| Crystal | Symmetry | Case | Functional | Remark | Result |
|---|---|---|---|---|---|
| orthorhombic TiMoAs2 | #26 | under uniaxial strain of +2% in the [001] direction | WC | - | density of states within about 0.2 eV of the Fermi level 0.473 states/eV per atom |
| tetragonal Zr2VSi2 | #127 | - | DFT (LDA) | - | density of states within about 0.2 eV of the Fermi level 0.591 states/eV per atom |
| Ir4AgCu | Amm2 | +2.4% uniaxial strain along [010], other dimensions held | DFT-PBEsol | - | density of states within about 0.2 eV of the Fermi level 1.338 states/eV per atom; energy relative to the unstrained cell 9.799 meV/atom; uniaxial stress, positive in tension 8.312 GPa |
| tetragonal Ta4Rh | #87 | - | DFT (r2SCAN) | - | density of states within about 0.2 eV of the Fermi level 0.651 states/eV per atom |
| trigonal ordered SnS1.5Te0.5 | #156 | under uniaxial strain of +3% in the [1-100] direction | LDA (VWN) | - | density of states within about 0.2 eV of the Fermi level 0.263 states/eV per atom |
| orthorhombic Mg2ScIn3 | #65 | - | DFT (r2SCAN) | - | density of states within about 0.2 eV of the Fermi level 0.421 states/eV per atom |
| tetragonal Sc2MnCuC | #123 | - | SOGGA | not the ground state | density of states within about 0.2 eV of the Fermi level 0.923 states/eV per atom; spin polarisation near the Fermi level -49.53 %; largest spin moment on one atom 1.557 μB; magnetocrystalline anisotropy per volume (positive for an easy axis) -0.687 MJ/m³; orbital moment of the most magnetic element 0.023 μB |
| orthorhombic CaYIr2Ga | #44 | - | HISS | - | density of states within about 0.2 eV of the Fermi level 0.383 states/eV per atom |
| TiNbSe2Te2 | P3m1 | on the lattice of HfNbSe2Te2 | HISS | - | density of states within about 0.2 eV of the Fermi level 0.431 states/eV per atom |
| orthorhombic Ni3Cu2Ga | #65 | - | WC | - | density of states within about 0.2 eV of the Fermi level 0.561 states/eV per atom |
| Sr2Pt3LiSb4 | P-4m2 | - | WC | - | density of states within about 0.2 eV of the Fermi level 0.360 states/eV per atom |
| A15 V3Co | - | under uniaxial strain of -3% in the [001] direction | TASK | - | density of states within about 0.2 eV of the Fermi level 0.609 states/eV per atom |
| tetragonal MnFe4Co2Pt | #139 | with the lattice vectors of MnFe4Co2Ni | hybrid DFT (HSE06) | - | density of states within about 0.2 eV of the Fermi level 0.305 states/eV per atom; spin polarisation near the Fermi level -30.75 %; largest spin moment on one atom 3.351 μB |
| TiMn2S6 | C2/m | - | r²SCAN-L | - | density of states within about 0.2 eV of the Fermi level 0.184 states/eV per atom; spin polarisation near the Fermi level -23.73 %; largest spin moment on one atom 2.825 μB |
| Zr2PdNiCu2In2 | P-4m2 | - | hybrid DFT (HSE06) | - | density of states within about 0.2 eV of the Fermi level 0.282 states/eV per atom |
| cubic BaFeO3 | #221 | under uniaxial strain of -1.2% in the [001] direction | TPSS | - | density of states within about 0.2 eV of the Fermi level 0.231 states/eV per atom; spin polarisation near the Fermi level -16.65 %; largest spin moment on one atom 2.924 μB |
| monoclinic NbPd2CoSi4 | #6 | with the lattice vectors of ZrPd2CoSi4 | DFT-PBEsol | - | density of states within about 0.2 eV of the Fermi level 0.382 states/eV per atom |
| cubic Ti3Ru | #225 | external pressure of 7.5 GPa | AM05 | - | density of states within about 0.2 eV of the Fermi level 1.672 states/eV per atom; mean Fermi velocity 3.282 10⁵ m/s; largest spin moment on one atom 0.000 μB |
| tetragonal Ca2Mo2NO5 | #123 | with the lattice vectors of Sr2Mo2NO5 | DFT-PBEsol | - | density of states within about 0.2 eV of the Fermi level 0.243 states/eV per atom |
| Au6ZnGa | P-6m2 | - | DFT-PBEsol | - | density of states within about 0.2 eV of the Fermi level 0.322 states/eV per atom |
| tetragonal TaRuCo2 | #139 | +0.8% isotropic strain within the (001) plane | LDA (VWN) | - | density of states within about 0.2 eV of the Fermi level 0.896 states/eV per atom; mean Fermi velocity 2.814 10⁵ m/s |
| NbIr2Al3 | P4/mmm | - | DFT-PBEsol | - | density of states within about 0.2 eV of the Fermi level 0.234 states/eV per atom; shear modulus (Hill average) 111.5 GPa; Young's modulus (Hill average) 283.0 GPa; elastic constant C11 381.5 GPa; elastic constant C12 116.0 GPa; elastic constant C13 146.1 GPa |
| tetragonal RuCo2NiAl4 | #123 | - | HSE03 | - | density of states within about 0.2 eV of the Fermi level 0.235 states/eV per atom; spin polarisation near the Fermi level 8.38 %; largest spin moment on one atom 1.255 μB |
| Au5SnAs2 | Immm | - | hybrid DFT (HSE06) | - | density of states within about 0.2 eV of the Fermi level 0.284 states/eV per atom |